Simulation summary

[DFT-PBEsol] beta-lithium orthophosphate: theoretical band gap = 6.0 eV; vs expt.: Li3PO4 (γ, Pnma): band gap 8.0 eV (single crystal)